First-principles data

At the RPBE//rev-vdW-DF2 level, the reaction HfCpCl3* + SiI3* → HfCpCl2* + SiClI3* on Si-terminated HfSi(210) (axes b < c < a) (remark: this method puts whole depositions too far uphill; an adsorbate has partly split; a pose with a barely broken bond is lower) shows a surface reaction energy ΔE, each adsorbate in its own cell of 0.52 eV.
At the rev-vdW-DF2 level, Ir(cod)* + O* → Ir(cyclo[CCH2CH2CHCHCH2CH2CH])* + OH* on Ir(100) (cod: 1,5-cyclooctadiene) (remark: this method puts whole depositions too far uphill) shows a surface reaction energy ΔE, each adsorbate in its own cell of -0.27 eV.
According to optB88-vdW//rev-vdW-DF2, the MoBr4* + SiCl3* → MoBr3* + SiBrCl3* step on the (110) surface of Mo5Si3 with Si termination (remark: this method puts whole depositions too far uphill) has a surface reaction energy ΔE, each adsorbate in its own cell of -0.37 eV.
At the RPBE//rev-vdW-DF2 level, SiBrI* → SiBr* + I* on the Mo/Si-terminated (110) surface of tetragonal MoSi2 (remark: not checked against measurements) shows a surface reaction energy ΔE, each adsorbate in its own cell of -0.15 eV.
According to optB88-vdW//rev-vdW-DF2, dissociation of adsorbed cyclo[CCCCHCHCH] into cyclo[CCCCCHCH]* and H* on Si/Ti-terminated Ti5Si3(0001) (remark: not checked against measurements; the program warned about an electronic state) has a surface reaction energy ΔE, each adsorbate in its own cell of 0.32 eV.
According to r2SCAN+rVV10, the reaction Se-Se + HF → Se-F + H-Se of one molecule with one Se-Se bond in amorphous As2Se3 (at one 2.35 Å bond picked for a low transition state, for a low product and as typical, with the attacked Se bonded to 1 Se and 1 As, and the leaving Se to 1 Se and 1 As at an angle of 101° to the bond) (remark: this method missed its lab check on reaction energies; a learned potential made the glass; other bonds change too; the attacked bond doesn't fully break) has a reaction energy relative to the gas-phase molecule and the pristine glass (negative = exothermic) of 1.03 eV.
According to r2SCAN+rVV10, the reaction F* + BF2* → BF3 (ligand's removal by a reducing agent's fragment; following BF3 → BF2* + F*; the grafted B is bonded to one Al of the surface) on clean (111) surface of Al (1.10 nm² cell) (remark: not checked against measurements) has a ΔE_rxn (separated products) of -0.17 eV and a pre-desorption reaction energy (to adsorbed products) of -0.05 eV.
At the r2SCAN+rVV10//rev-vdW-DF2 level, the reaction WO2Cl2* + Si* → WO2Cl* + SiCl* on Si-terminated tetragonal WSi2(112) precovered with 12.9 O per nm² (1.24 nm² cell) (remark: this method puts whole depositions too far uphill; the surface itself rearranges; an adsorbed state may be short-lived; it may split as it lands; the layer rearranges into a higher form than its reference, and a lower one may exist; may include a further rebuilding of the surface) shows a surface reaction energy ΔE, each adsorbate in its own cell of -1.49 eV.